According to scalar-relativistic PBE0, a neutral Tc atom interacting with a neutral Pb atom in vacuum (lowest electronic state found, relative to the separate atoms) (remark: not checked against measurements) has a V(r = 0.4 Å) of 7975.0 eV, a V(r = 0.45 Å) of 5569.4 eV, a V(r = 0.5 Å) of 3999.7 eV, a V(r = 0.6 Å) of 2214.9 eV, a V(r = 0.7 Å) of 1287.2 eV and a V(r = 0.8 Å) of 761.8 eV.
At the DFT-r2SCAN level, a Zn atom (bonded to 4 O; 3.58 Å from the defect) at an O vacancy (charge +2; the missing O was bonded to 2 In and 2 Zn; nearest metals In at 2.4 Å, Zn at 2.4 Å, In at 2.4 Å, Zn at 2.5 Å and Zn at 3.2 Å) in amorphous InGaZnO4 (cooled at 270 K/ps) (remark: not checked against measurements; a learned potential made the glass; without the cell's charged background, about 0.2 eV higher per unit of positive charge; with the core hole its sign may differ) shows an initial-state chemical shift of the Zn 1s binding energy from its mean in the defect-free film of 0.01 eV and a ΔEB(Zn 1s, initial state) with respect to the same site in the defect-free cell of -0.06 eV.
According to CCSD(T) with measured sublimation enthalpies, the reaction RuCp2(g) + 25/3 O3(g) → Ru(s) + 10 CO2(g) + 5 H2O(g) has a ΔH_298K for the reaction of -68.35 eV.
According to TASK on r²SCAN+rVV10 geometries, tetragonal (P4mm) PbTiO3(001) sandwiched between short-circuited Pt(001) electrodes (21 cation planes thick, ending in TiO2, fcc Pt strained to fit the film, abrupt single-domain model) (remark: not checked against measurements) has an electric field across the film thickness (negative when opposing the polarisation) of -1.3 MV/cm.
According to HSE06-D3//r²SCAN+rVV10, InMe3 adsorbed on aminated monoclinic HfO2(001), with 3.8 bridging NH2 and 3.8 bridging OH per nm² (coverage 0.95 per nm², intact) (remark: not checked against measurements; the surface is metastable, as it has a lower form) has an adsorption energy (negative if bound) of -1.27 eV.
According to scalar-relativistic r²SCAN, an isolated pair of neutral Ca and Ba atoms (lowest electronic state found, the interaction energy over the bare nuclei's repulsion) (remark: not checked against measurements; the basis may hold a barely bound electron too tightly) has a screening function at an interatomic distance of 0.6 Å of 0.0392.
At the r²SCAN+rVV10 level, an adatom of Ni on free-standing monolayer PdSe2 (pentagonal) (remark: depends on the cell's size; not checked against measurements) shows a binding energy of the free neutral atom to the sheet (positive if bound) of 3.67 eV.
At the RPBE//rev-vdW-DF2 level, an adlayer of Me-amd on Sc/Si-terminated ScSi(010) (axes c < a < b) (1.6 nm² cell, Me-amd: N,N'-dimethylacetamidinate) (remark: not checked against measurements; a forced packing, past saturation; the program warned about an electronic state; may be far too high, as forms that rebuild the surface were set aside) shows an average formation energy per adsorbate at a coverage of 5.0 nm⁻², relative to gas-phase CH4, NH3 and H2 of 6.16 eV.